Computed values

| compound | system | functional | remark | result |
|---|---|---|---|---|
| Y2Si2O7 in the amorphous state | reaction Si-O + NH3 → Si-NH2 + H-O of one molecule with one Si-O bond, one site chosen for a low-lying TS, bond length 1.61 Å, attacked Si neighbors: 4 O, leaving O neighbors: 1 Si + 2 Y, angles to the bond: 120°, 130° | transition-state theory on r2SCAN+rVV10 | not checked against measurements; a learned potential made the glass; other bonds change too; the search is unsure in glasses with a metal; rough, as the saddle's unstable mode wasn't resolved; the attacked bond doesn't fully break; a higher saddle may lie on the way; no tunnelling or back reaction | log10 of the rate in s⁻¹, normalized per bond, at the equilibrium gas loading for 1 bar and 400 °C -1.1; log10 of the rate in s⁻¹, normalized per bond, at the equilibrium gas loading for 1 bar and 900 °C 1.4 |
| GeSe2 in the amorphous state | reaction Ge-Se + HBr → Ge-Br + H-Se of one molecule with one Ge-Se bond, one bond selected for low ETS, r = 2.39 Å, CN(attacked Ge) = 4 Se, CN(leaving Se) = 2 Ge, θ(Ge–Se–Ge) = 103° | transition-state theory on r2SCAN+rVV10 | not checked against measurements; a learned potential made the glass; the highest of 3 saddles; a higher saddle may lie on the way; counted from a lower form of the glass; no tunnelling or back reaction | log10 of the rate in s⁻¹, normalized per bond, at the equilibrium gas loading for 1 bar and 400 °C 4.2; log10 of the rate in s⁻¹, normalized per bond, at the equilibrium gas loading for 1 bar and 900 °C 5.0 |
| Si2N2O in the amorphous state | reaction Si-O + CH3OH → Si-OCH3 + H-O of one molecule with one Si-O bond, site selected as typical, Si–O distance 1.64 Å, first shell of 1 O and 3 N for the attacked Si and 2 Si for the leaving O, Si–O–Si = 128° | transition-state theory on r2SCAN+rVV10 | not checked against measurements; a learned potential made the glass; other bonds change too; the attacked bond doesn't fully break; no tunnelling or back reaction | log10 of the rate in s⁻¹, normalized per bond, at the equilibrium gas loading for 1 bar and 400 °C -22.3; log10 of the rate in s⁻¹, normalized per bond, at the equilibrium gas loading for 1 bar and 900 °C -11.3 |
| a-Si:H with C_H = 10 at.% (simulation cell: H12Si108) | reaction Si-Si + HCl → Si-Cl + H-Si of one molecule with one Si-Si bond, at one 2.33 Å bond selected for its low-energy transition state, attacked Si coordinated to 4 Si, leaving Si to 4 Si at 89°, 111° and 134° to that bond | transition-state theory on r2SCAN+rVV10 | not checked against measurements; a learned potential made the glass; other bonds change too; some cells of the glass have a lower form; may be several orders of magnitude too high; no tunnelling or back reaction | log10 of the rate in s⁻¹, normalized per bond, at the equilibrium gas loading for 1 bar and 25 °C 2.9 |
| borosilicate glass (BSG) with 4 B atoms per 15 Si atoms (Si30B8O72 cell) | reaction Si-O + NH3 → Si-NH2 + H-O of one molecule with one Si-O bond, attack on Si bonded to 4 O, cleaving one typical 1.61 Å bond to O that bridges 2 Si at 153° | transition-state theory on r2SCAN+rVV10 | not checked against measurements; the glass is a bond-switching model; other bonds change too; may be several orders of magnitude too high; no tunnelling or back reaction | log10 of the rate in s⁻¹, normalized per bond, at the equilibrium gas loading for 1 bar and 25 °C -23.2 |
| ZnSnO3 in the amorphous state | reaction Sn-O + NH3 → Sn-NH2 + H-O of one molecule with one Sn-O bond, one site chosen for a low-lying TS, bond length 1.96 Å, attacked Sn neighbors: 5 O, leaving O neighbors: 1 Sn + 2 Zn, angles to the bond: 110°, 112° | transition-state theory on r2SCAN+rVV10 | not checked against measurements; a learned potential made the glass; other bonds change too; the search is unsure in glasses with a metal; rough, as the saddle's unstable mode wasn't resolved; the attacked bond doesn't fully break; includes a lasting rearrangement of the glass; a higher saddle may lie on the way; no tunnelling or back reaction | log10 of the rate in s⁻¹, normalized per bond, at the equilibrium gas loading for 1 bar and 400 °C -3.7; log10 of the rate in s⁻¹, normalized per bond, at the equilibrium gas loading for 1 bar and 900 °C -0.3 |
| La2Si2O7 in the amorphous state | reaction La-O + NH3 → La-NH2 + H-O of one molecule with one La-O bond, at a representative 2.68 Å La–O bond, with the attacked La coordinated by 7 O, and the leaving O by 1 Si and 3 La at 88°, 102° and 105° to that bond | transition-state theory on r2SCAN+rVV10 | not checked against measurements; a learned potential made the glass; other bonds change too; the search is unsure in glasses with a metal; rough, as the saddle's unstable mode wasn't resolved; includes a lasting rearrangement of the glass; a higher saddle may lie on the way; no tunnelling or back reaction | log10 of the rate in s⁻¹, normalized per bond, at the equilibrium gas loading for 1 bar and 400 °C -9.1; log10 of the rate in s⁻¹, normalized per bond, at the equilibrium gas loading for 1 bar and 900 °C -3.3 |